adsorbed SOCl₂ on bare Mo(110), coverage 0.89 per nm², reacted: split into S (on Mo), O (on Mo) and 2 × Cl (on Mo), 1 S-O and 2 S-Cl bonds opened / r2SCAN+rVV10 / length of the shortest adsorbate-to-surface S-Mo bond: 2.39 Å / length of the shortest adsorbate-to-surface Cl-Mo bond: 2.50 Å / length of the shortest adsorbate-to-surface O-Mo bond: 2.01 Å
unpassivated, adsorbate-free Si(001) surface, 2×1, reaction B2H6(g) → BH3* + BH3* (dissociative adsorption; the two halves go to opposite ends of two neighbouring dimers) at whichever two nearby dimer atoms give the lowest path (bare Si and bare Si), 2.36 nm² cell / rev-vdW-DF2//r2SCAN+rVV10 (remark: not checked against measurements) / adsorption energy before reaction (negative if bound): -0.40 eV / overall reaction energy, from the separated reactants to the product: -1.05 eV / reaction energy for the lowest-energy site found, from separated reactants to product: -1.21 eV
α-cristobalite SiO2(101) with 4.9 single silanols per nm², band of the antisymmetric N-C stretch of CH3 bonded to N (mixed with the rock of CH3 bonded to N; the higher in wavenumber of 2 such; one mode per cell) at the reacting site after the step O-H* + HfCp(NMe2)3 → O-Hf(C5H5)(NMe2)2* + HNMe2, 1.6 nm² cell / r2SCAN+rVV10 (remark: not checked against measurements; the product may have lower forms) / integrated IR absorption intensity per cell, polarised along the surface normal: 14 km/mol
the reaction SiHOCH(CH2N(CH3)2)(CH3)* → SiOCH(CH2N(CH3)2)(CH3)* + H* on Ni-terminated δ-Ni2Si(100) (axes b < a < c) / r2SCAN+rVV10//rev-vdW-DF2 (remark: the same calculation in rev-vdW-DF2 missed its lab check; no saddle, as the path falls straight to the products) / energy barrier of the proposed pathway from the adsorbed reactant: 0.10 eV
gaseous GeEt3, name: triethylgermanium / ωB97X-D3(BJ) / ZPVE: 5.362 eV
aqueous cleavage of the Si-Si bond of Si(OH)-Si under the dimer of a nine-atom cage cut from Si(100) and capped with H (a cluster model of silicon) by HF, 3 further explicit waters, etchant at 1 mol/L, associative path / ωB97M-V/C-PCM//B3LYP-D4 (remark: this method missed its lab check) / complexation free energy at 25 °C (reactant complex minus separated reactants): 20.1 kJ/mol / ΔG for forming the first intermediate, an adduct, from the separate reactants at 25 °C: 66.1 kJ/mol / Gibbs free energy of TS2 (Si–Si bond cleavage) relative to the separated reactants at 25 °C: 85.7 kJ/mol / Gibbs energy of the 2nd intermediate with respect to the infinitely separated reactants at 25 °C (bond ruptured, new group attached to the centre): 78.0 kJ/mol / Gibbs free energy change at 25 °C from the separated reactants to the third transition state (2 H transfers): 79.4 kJ/mol / free energy of the product complex with respect to the isolated reactants at 25 °C: -82.2 kJ/mol
the aqueous cleavage of the Si-N bond of Si(NH2)-NH at a corner of the cage Si4(NH)6, whose other corners bear H (a cluster model of silicon nitride) by HF with H3O⁺, 3 further explicit waters, etchant at 1 mol/L, its parts already together, direct path with no adduct / ωB97M-V/SMD//B3LYP-D4 (remark: this method missed its lab check; ωB97M-V's Si-N barriers are far below those from measured etch rates) / Gibbs free energy of activation ΔG‡ at 25 °C for the greatest climb from the reactants or any previously reached minimum: 13.5 kJ/mol / log10 of the pseudo-first-order Eyring rate constant per bond in s⁻¹ at 25 °C and 1 mol/L preassociated etchant: 10.4
rutile TiO2 with 1 Lu for Ti and 1 Ta for Ti in 8 formula units, lowest arrangement found, stress-free, space group Cm, the ideal rutile cell's axes a ≤ b / DFT-PBEsol (remark: the same calculation in PBEsol on the r2SCAN+rVV10 structure missed its lab check; its symmetry isn't settled) / ion-clamped dielectric constant in the a direction: 6.28 / ε_∞ (E ∥ b): 6.28 / electronic (ion-clamped) permittivity along c: 7.31
low-density a-InGaZnO₄ model with ρ = 5.24 g·cm⁻³, O atom (bonded to 1 In, 1 Ga and 1 Zn; 3.82 Å from the defect) at interstitial H (charge +1; as a hydroxyl; nearest metals Zn at 2.4 Å, In at 2.5 Å, In at 2.7 Å, In at 2.7 Å and Zn at 3.6 Å) / DFT-r2SCAN (remark: not checked against measurements; a learned potential made the glass; without the cell's charged background, about 0.2 eV higher per unit of positive charge; with the core hole its sign may differ) / O 1s XPS binding energy shift (initial-state approximation) referenced to the mean of all O sites in the defect-free film: 0.02 eV / initial-state ΔBE(O 1s) vs. the same atom without the defect: 0.20 eV
Ru(EtCp) adsorbed on Ru(10-15) / optB88-vdW//rev-vdW-DF2 (remark: the same calculation in rev-vdW-DF2 missed its lab check) / formation energy relative to Ru(s), CH₄(g) and H₂(g): 4.40 eV
diamond-cubic Ge (Fd-3m), interstitial H, in the lowest form on its migration path / DFT-r2SCAN (remark: this method missed its lab check) / minimum eigenvalue of the elastic dipole tensor P(q = -1), electron chemical potential at the VBM (positive for a defect that expands the host): 1.8 eV / intermediate principal component of the defect elastic dipole in charge state -1, Fermi energy at the valence-band maximum, positive for a defect that expands the host: 2.1 eV / most positive principal value of the elastic dipole tensor for charge state -1, Fermi level pinned at the VBM (positive for an expansive defect): 2.1 eV
bare β-Si3N4(10-10), etch step *NH + HBr(g) → Br (on 1 Si) + *NH-H (HBr splitting its H-Br bond; once the site has reacted with 1 HBr), 1.32 nm² cell / rev-vdW-DF2//r2SCAN+rVV10 (remark: not checked against measurements; a barrierless path may exist; other bonds change too) / reverse barrier: 3.39 eV
3C-SiC (F-43m), Ni on C's site, neutral, 1e20 defects/cm³ / HSE06 (partly with r2SCAN force constants) + T-matrix and Boltzmann transport (remark: the same calculation in r2SCAN missed its lab check; may not be converged in the phonon mesh; from a small supercell, whose images affect the defect strongly) / κ_L reduction at 300 K: 74 % / thermal resistivity increment ΔW (300 K): 5.3 m K/kW
[Ag(C₂H₃N₃)(H₂O)₂]⁺(aq), distorted T-shaped, singlet, ligand bound by 1 ring N, protonated at ring N; ligand, in any protonation state: 1,2,4-triazole / ωB97M-V/SMD//B3LYP-D4 with no outer waters / Wiberg index of the bond between silver and the ligand's endocyclic nitrogen: 0.27 / smallest WBI between Ag and a coordinated water molecule: 0.06 / highest Wiberg bond index (WBI) between Ag and a coordinated water molecule: 0.15
gaseous [TaCl5]2, name: tantalum pentachloride dimer / ωB97X-D3(BJ) / separation between the tantalum atoms: 3.913 Å / minimum interatomic separation between Ta and Cl: 2.260 Å
an O vacancy near the interface of amorphous HfO2 on amorphous InGa3Zn2O8, 0.2 Å into the amorphous HfO2 from interface 1, total charge +2, reaction: H in the O vacancy + H on a nearby anion → the vacancy + H2 / DFT-r2SCAN (remark: one path at one site in one model; the reactants have a lower arrangement; the products have a lower arrangement; not checked against measurements) / total-energy change from initial to final state: -0.13 eV
Al (Fm-3m), in tension along [211], other stresses relaxed / DFT-r2SCAN (remark: past the first instability in r2SCAN) / true stress at 15% elongation: 9.28 GPa / true stress at 17.5% elongation: 9.45 GPa / true stress at 20% elongation: 9.37 GPa / true stress at 22.5% elongation: 9.04 GPa
amorphous 2:1:2 indium-gallium-zinc oxide, In atom (neighbours O at 2.10, 2.12, 2.13, 2.20, 2.21 and 2.60 Å; nearest metal Ga at 2.92 Å; 4.95 Å from the defect) at an O vacancy (charge +1; the missing O was bonded to 1 In, 1 Ga and 1 Zn; nearest metals Ga at 1.9 Å, Zn at 2.1 Å, Zn at 2.6 Å, In at 3.0 Å and Ga at 3.7 Å) / LAK on r2SCAN geometries (remark: not checked against measurements; a learned potential made the glass; the isotropic part lacks core polarization; this form is never the stable one in HSE06) / a_iso(¹¹⁵In): 96.0 MHz / weakest principal hyperfine coupling to the indium-115 nucleus: 89.0 MHz / second-strongest principal hyperfine coupling to the indium-115 nucleus: 89.0 MHz / largest-magnitude eigenvalue of the In-115 hyperfine matrix: 109 MHz
single Mo adatom on Au-substituted W(110) (Au in 1/4 of the top layer) / transition-state theory on r2SCAN+rVV10 (remark: not checked against measurements; the added element's arrangement is assumed; the prefactor is assumed, and may be tenfold off) / exchange rate per path with a surface atom at 25 °C: 0.00019 s⁻¹ / exchange rate per path with a surface atom at 100 °C: 0.39 s⁻¹ / exchange rate per path with a surface atom at 250 °C: 2300 s⁻¹ / exchange rate per path with a surface atom at 400 °C: 290000 s⁻¹
clean α-Al₂O₃(0001) surface, surface Al atom (bonded to 5 O; 1.5 Å below the adsorbate-free surface's top heavy atom) beside reacted SiHMe3 (split into C2H7Si (on Al and O) and CH3 (on Al)), coverage 0.73 per nm² / r2SCAN ΔSCF on r2SCAN+rVV10 geometries (remark: its lab check passed, but had no case like this; other products may be lower) / Al 2p3/2 binding energy shift relative to the substrate peak: 0.28 eV / initial-state contribution to the Al 2p3/2 core-level shift relative to the substrate peak: 0.15 eV / final-state contribution to the Al 2p3/2 core-level shift relative to the substrate peak: 0.13 eV
CH₃CH₂CH₂CH₂* → CH₃CH₂CH₂CH* + H* on Ni(111) / harmonic transition-state theory on optB88-vdW//rev-vdW-DF2 (remark: the same calculation in rev-vdW-DF2 missed its lab check on barriers) / log10 k_f(200 °C) in s⁻¹: 9.0 / log10 k_f(300 °C) in s⁻¹: 9.8 / log10 k_f(400 °C) in s⁻¹: 10.3 / base-10 logarithm of the per-site reverse rate constant in s⁻¹ at 300 °C and unit coverages: 7.3
splitting of surface-bound SiIOC(CH₃)(CHC(CH₃)(O)) into surface-bound acac and SiI fragments on the RuSi(110) slab (structure type CsCl) terminated by Ru and Si, acac: acetylacetonate / optB88-vdW//rev-vdW-DF2 (remark: not checked against measurements) / reaction energy relative to isolated adsorbed species, without coadsorbate interactions: 0.48 eV
perovskite BaZrO₃ with 4 Ba replaced by Ca in a supercell of 8 formula units, one quasi-random cell, stress-free, space group Pm / DD-PBE0 on r2SCAN+rVV10 geometries (remark: not checked against measurements) / calculated band gap: 5.4 eV
the aqueous conversion of [Cu(C4H3O6)(H2O)3]⁻ (square pyramidal, doublet, ligand bound by 1 alcohol O and 1 carboxyl O, protonated at alcohol O) to [Cu(C4H4O6)(OH)(H2O)]⁻ (square pyramidal, doublet, ligand bound by 1 alcohol OH and 2 carboxyl O, protonated at alcohol O and coordinated alcohol O), balanced by liquid water; ligand, in any protonation state: L-tartrate / ωB97M-V/SMD//B3LYP-D4 with 12 explicit outer waters and a learned potential's vibrations (remark: not checked against measurements; unsure by about 10 kJ/mol) / change in standard Gibbs free energy at 25 °C: 20.0 kJ/mol
amorphous 1:2:1 indium-gallium-zinc oxide, Zn atom (neighbours O at 1.92, 1.95, 2.11 and 2.34 Å; H at 1.78 Å; nearest metal In at 3.22 Å; 1.78 Å from the defect) at interstitial H (charge 0; as H on metal; nearest metals Zn at 1.8 Å, Ga at 2.5 Å, Ga at 2.9 Å, Ga at 3.0 Å and Ga at 3.1 Å) / LAK on r2SCAN geometries (remark: a learned potential made the glass; this form is never the stable one in HSE06) / s-projected atomic spin population (PAW sphere): -0.005 electrons / p-projected spin density integrated over the atomic PAW sphere: 0.014 electrons / d-projected spin population within the atomic PAW sphere: 0.054 electrons
monoclinic HfO₂ (P2₁/c), lanthanum dopant on a hafnium site, charge -1, no free-carrier scattering, 1e20 defects/cm³, axes a < b < c / r2SCAN + T-matrix and Boltzmann transport (remark: this method missed its lab check on dopants that give free carriers; the defect's scattering is probably a little low; the host's anharmonic force constants fit less well than usual) / a-axis phonon thermal conductivity at 300 K: 11.0 W/(m K) / lattice thermal conductivity along the b axis at 300 K: 12.2 W/(m K) / lattice thermal conductivity perpendicular to the ab plane at 300 K: 9.31 W/(m K)
dangling bond on a Ge atom back-bonded to three Ge atoms, with F added, near the interface between Al₂O₃ and Ge(001), 0.5 Å into the Ge from interface 2, the lower (001) face of Ge against Al2O3 / HISS (remark: one site in one model; shallow levels aren't counted; a lower structure may be missing; the defect moves or rebonds away from this site) / stable charge state throughout the Ge band gap: 0.00 e
the reaction CH3CH2CH2* → CH3CH2CH* + H* on Si-terminated PtSi(011) (axes b < a < c) / optB88-vdW//rev-vdW-DF2 (remark: the same calculation in rev-vdW-DF2 missed its lab check; the barrier may be too low, as DFT didn't follow the whole path) / forward activation barrier from the adsorbed reactant: 1.78 eV
lone gallium atom on a free-standing one-layer 1T-ZrS₂ membrane with one missing S atom in the top face / RPBE on r2SCAN+rVV10 geometries (remark: the same calculation in r2SCAN+rVV10 missed its lab check) / energy of the transition state for crossing the sheet, with the free atom as zero: 0.48 eV / ΔE_TS for passing through the sheet (ref. adatom on pristine sheet): 2.55 eV
amorphous In-Zn oxide (In:Zn = 1:2), O atom (bonded to 3 In; to 3 In and 1 Zn without the defect; 2.76 Å from the defect) at an O vacancy holding one H (charge -1; as H on metal; the missing O was bonded to 1 In and 3 Zn; nearest metals In at 1.9 Å, Zn at 1.9 Å, Zn at 2.3 Å, Zn at 2.4 Å and Zn at 3.6 Å) / LAK on r2SCAN geometries (remark: such values missed their lab check; a learned potential made the glass; it may ionize in a larger cell; metals trap two of the electrons, and in HSE06 such forms are almost never as stable as charge +1) / nuclear quadrupole coupling constant C_Q of ¹⁷O: 1.36 MHz
the reaction Ti(NH3)Cl* → TiCl* + NH3* on N/Ti-terminated TiN(100) / harmonic transition-state theory on optB88-vdW//rev-vdW-DF2 (remark: the same calculation in rev-vdW-DF2 missed its lab check on barriers) / log10 k_f(200 °C) in s⁻¹: 6.8 / log10 k_f(300 °C) in s⁻¹: 7.8 / log10 k_f(400 °C) in s⁻¹: 8.6 / base-10 logarithm of the per-site reverse rate constant in s⁻¹ at 300 °C and unit coverages: 10.7
reaction I2* → 2 I* on N-terminated ε-TaN(10-11) / harmonic transition-state theory on rev-vdW-DF2 (remark: this method missed its lab check on barriers; no saddle, as the path falls straight to the products; a reactant or product has no intact minimum) / base-10 logarithm of the per-site reverse rate constant in s⁻¹ at 300 °C and unit coverages: -12.2